First-principles data

Calculations on SrCd2In2 (I4/mmm) (wavelength: 300, thickness: 10) with PBEsol, from the optical spectrum yield an intraband plasma energy ħω_p of 5.96 eV.

Calculations on CaCoPt2Si2 (Cmmm, no. 65) with PBEsol with the coupling to phonons yield a Sommerfeld coefficient of 7.18 mJ/(mol K²).

Calculations on Hf2Zr2CN3 (R-3m, no. 166) with r²SCAN yield a theoretical density of 10.18 g/cc, an energy above the convex hull of competing phases of 49 meV/atom, an E_coh of 7.47 eV atom⁻¹ and an electronic DOS g(E_F) of 0.29 per eV per atom.

Calculations on PbSb2Te4 (R-3m, no. 166) with r2SCAN, of the electrons alone, at long wavelengths yield a double refraction of 0.945 and an index of refraction of 5.620.

Calculations on BaAuAs (Cmcm) with HSE06 yield a computed E_g (direct) of 0.28 eV and a computed band gap in the presence of spin-orbit coupling of 0.25 eV.

Calculations on MgHgBr2 (R-3m) with HSE06 yield a computed band gap of 2.8 eV.

With r2SCAN, averaged at 300 K, we obtain for Ca2BeSi2O7 (P-421m) an average hole effective mass of 4.06 mₑ.

Calculations on SrPtIn2 (Cmcm) with r²SCAN yield a theoretical density of 8.65 g/cc, an energy above the convex hull of competing phases of -33 meV/atom, an E_coh of 3.87 eV atom⁻¹ and an electronic DOS g(E_F) of 0.41 per eV per atom.